Calculated properties

Formula & Case & Functional & Remark & Adsorption energy (negative if bound) [eV] \\
\hline
1,3-dimethylimidazol-2-ylidene adsorbed on α-cristobalite SiO2(101) with 2.4 OSiMe3 and 2.4 OH per nm² & coverage 0.61 per nm², intact & r2SCAN+rVV10 & not checked against measurements; distant slab atoms move, so it may depend on the cell's size; one of several forms of this termination & -1.09 \\